compound; symmetry; theory; result
orthorhombic LiSn3Te4; Cmmm, No. 65; r²SCAN+rVV10; "modulus of rigidity 21 GPa; Young's modulus E 54 GPa"
rhombohedral YCl; R-3m, No. 166; r²SCAN+D4; volume 28.1 Å3/atom
rhombohedral Ba8La15RhO32; R-3m, No. 166; HSE; calculated energy band gap 3.72 eV
tetragonal B2AsP; I-42d, No. 122; the study of doping limits (r²SCAN, against HSE06's band edges); "n-type doping limit below the CBM -0.34 eV; p-type pinning level E_pin − E_VBM -0.95 eV; minimum of the electron and hole doping limits -0.95 eV"